Computed values

monoclinic hafnia [P2₁/c, #14], tungsten-lanthanum pair (WHf–LaHf), charge 0, spin 1/2, about C1 symmetry, nucleus: W with 7 O at 1.92 to 2.23 Å, part of the defect and with the most spin / DD-PBE0 on HSE06 geometries (remark: transition-metal guests' couplings missed their lab check; the orbital term is left out, and may be large; the isotropic part lacks core polarization) / b(¹⁸³W) (hyperfine tensor with A∥ = a + 2b): 33.5 MHz